Calculated properties

silicon substituted on the zirconium site at the 180° domain wall on (100) in ferroelectric Pca2_1 ZrO2, defect of charge 0 at (0, 0, 0) in paraelectric parent coordinates, one per 51 Å² of wall, tetragonal pattern unreversed, polar layers unshifted, oxygen staying within its cation tetrahedron as the wall advances by PBEsol on r2SCAN+rVV10 geometries (remark: not checked against measurements; the defect partly reverses its neighbours; the wall slides freely from some places; the fixed cell favours places midway through a step; depends on the cell's width; a well on the path isn't counted; only estimated from the clean wall's barrier) => overall activation energy for the domain wall to cross the defect, easier direction 0.574 eV, largest overall uphill energy for the domain wall to get past the defect, harder of the two directions 0.977 eV